Calculated properties

Compound & System & Theory & Remark & ¹¹⁵In hyperfine tensor average (A$_{xx}$ + A$_{yy}$ + A$_{zz}$)/3 [MHz] & Principal hyperfine parameter A$_{ii}$ of ¹¹⁵In (smallest in magnitude) [MHz] & Principal ¹¹⁵In hyperfine coupling constant of intermediate magnitude [MHz] & ¹¹⁵In hyperfine interaction along the principal axis of strongest coupling [MHz] \\
\hline
amorphous InGaZnO$_4$ (a-InGaZnO$_4$) & In atom (neighbours O at 2.12, 2.18, 2.21, 2.25, 2.33 and 2.48 Å; nearest metal Zn at 3.14 Å; 4.6 Å from the defect) at an O vacancy (charge +1; the missing O was bonded to 3 In and 1 Zn; nearest metals In at 2.1 Å, In at 2.3 Å, In at 2.4 Å, Zn at 2.4 Å and Zn at 3.0 Å) & DFT (r2SCAN) & not checked against measurements; a learned potential made the glass; it may ionize in a larger cell; this method's Ga and In couplings were 30 to 70% too small in two measured radicals; the isotropic part lacks core polarization; this form is never the stable one in HSE06 & 268 & 264 & 264 & 276 \\
a-InGaZnO (In:Ga:Zn = 3:1:2) & In atom (neighbours O at 2.08, 2.08, 2.14, 2.18 and 2.30 Å; H at 2.44 Å; nearest metal In at 3.05 Å; 2.44 Å from the defect) at interstitial H (charge 0; as H on metal; nearest metals Zn at 1.9 Å, In at 2.1 Å, In at 2.4 Å, Zn at 2.8 Å and In at 3.3 Å) & HSE06 on r2SCAN geometries & a learned potential made the glass; the structure isn't a minimum in HSE06; this method's Ga and In couplings were 30 to 70% too small in two measured radicals; the isotropic part lacks core polarization; this form is never the stable one in HSE06 & -98.0 & -91.0 & -100 & -103 \\